B3PW91 gives wurtzite AlN (P63mc) a calculated Eg (direct) of 6.140 eV. When it is measured, the band gap is 6.2 eV (wurtzite, 298 K). HSE06@PBE predicts that monoclinic AlGa7PAs7 (Cm) has a calculated Eg (direct) of 1.134 eV. DFT (PBE) gives tetragonal ordered In0.75Ga0.25Se (I422) (+2.4% biaxial (110) strain at constant perpendicular cell length) a calculated Eg (direct) of 0.357 eV. DFT-LDA predicts that trigonal ordered WS1.25Se0.75 (P3m1) ((0001) in-plane biaxial strain of -2%) has a calculated Eg (direct) of 1.715 eV. DFT-LDA predicts that W4S7Se (P3m1) (+2.4% biaxial strain in the (0001) plane) has a calculated Eg (direct) of 1.151 eV. DFT (PBE) predicts that an ultrathin sheet of ordered WSe1.5S0.5 has a calculated Eg (direct) of 1.694 eV. PBE0@PBE gives tetragonal MgSn5O6 (P4mm) ((001) in-plane biaxial strain of +1.5%) a calculated Eg (direct) of 2.725 eV. r2SCANh predicts that tetragonal BaCaSn2O6 (I-42m) has a calculated Eg (direct) of 3.156 eV. DFT (PBEsol) gives NaLaTi2O6 (Amm2) a calculated Eg (direct) of 2.131 eV. DFT (PBEsol) predicts that InGa2N3 (P3m1) (-2% biaxial strain in the (0001) plane) has a calculated Eg (direct) of 0.382 eV. GFN1-xTB (tight binding) gives an ultrathin sheet of W2TiS5Se a calculated Eg (direct) of 0.239 eV. HSE06 hybrid DFT gives rhombohedral GeSb2S4 (R3m) (remark: doubtful: the step to a band edge, which was taken from another method's bands, may not hold here) a calculated Eg (direct) of 0.224 eV.